Calculated properties

Ba4Ga3Si5 in P3m1, trigonal
functional: GGA-PBEsol
enthalpy of formation: -0.49 eV atom⁻¹

Ag3PO4 in I-42m, tetragonal
functional: HSE06 hybrid DFT
enthalpy of formation: -1.15 eV atom⁻¹
expt.: Ag3PO4 (cubic, P-43n): formation enthalpy = -990 kJ/mol (298 K)

SrSiTeO6 in P-6c2
functional: r2SCAN+D3(BJ)-ATM
enthalpy of formation: -2.35 eV atom⁻¹

SbAlPAs in P-4m2, tetragonal
functional: HSE06 hybrid DFT
enthalpy of formation: 0.04 eV atom⁻¹

chalcopyrite AgGaS2 in I-42d
functional: r2SCAN meta-GGA
enthalpy of formation: -0.65 eV atom⁻¹
expt.: formation enthalpy = -302.8 kJ/mol, or -0.7846 eV/atom (298 K, EMF)

Rb2MgH4 in I4/mmm, tetragonal
functional: RPA@r2SCAN
enthalpy of formation: -0.34 eV atom⁻¹

K2H2Se in C2/c, monoclinic
functional: SCAN+rVV10
enthalpy of formation: -0.78 eV atom⁻¹

Li6PO5I in F-43m, cubic
functional: RPA@r2SCAN
enthalpy of formation: -2.30 eV atom⁻¹

BaPtSi3 in I4mm, tetragonal
functional: r2SCAN+SOC
enthalpy of formation: -0.64 eV atom⁻¹

VW2CN2 in C2, monoclinic
functional: GGA-PBEsol
enthalpy of formation: -0.67 eV atom⁻¹

Ga2BAlN3Sb in Pm, monoclinic
functional: r2SCAN meta-GGA
enthalpy of formation: -0.36 eV atom⁻¹

In5AlGa2N8 in Cm
functional: DFT-LDA
remark: doubtful: it includes the strain energy of another functional's geometry
enthalpy of formation: -0.65 eV atom⁻¹

Li3HF2 in P-3m1, trigonal
functional: PET-MAD-S 1.6 (machine-learned potential)
enthalpy of formation: -2.28 eV atom⁻¹

TiRh2Ni in P4/mmm, tetragonal
functional: GGA-PBEsol
enthalpy of formation: -0.60 eV atom⁻¹

HfRuCoAl in F-43m, cubic
functional: r2SCAN meta-GGA
enthalpy of formation: -0.69 eV atom⁻¹

MgZn3Se3Te in R3m
functional: GGA-PBEsol
enthalpy of formation: -0.71 eV atom⁻¹

CdSnGeO4 in Pmc21
functional: r2SCAN meta-GGA
enthalpy of formation: -1.40 eV atom⁻¹

Ti2N2O in I4/mmm, tetragonal
functional: GGA-PBEsol
enthalpy of formation: -2.06 eV atom⁻¹

Ba2Au in P-3m1, trigonal
functional: PET-OMAD-S (machine-learned potential)
enthalpy of formation: -0.41 eV atom⁻¹

AgTl2AlF6 in Fm-3m, cubic
functional: rMS-RPBEl
enthalpy of formation: -2.18 eV atom⁻¹

Ga5AlP2Sb4 in P3m1, trigonal
functional: vdW-DF2
remark: doubtful: it includes the strain energy of another functional's geometry
enthalpy of formation: -0.14 eV atom⁻¹

Co2TaAl3 in Cmmm, orthorhombic
functional: RPA@r2SCAN
enthalpy of formation: -0.22 eV atom⁻¹

Rh2Sn3Ge in Fmm2
functional: TPSS
remark: doubtful: it includes the strain energy of another functional's geometry
enthalpy of formation: -0.43 eV atom⁻¹

Na2InSbIBr5 in P1, triclinic
functional: DFT-LDA
remark: doubtful: it includes the strain energy of another functional's geometry
enthalpy of formation: -1.17 eV atom⁻¹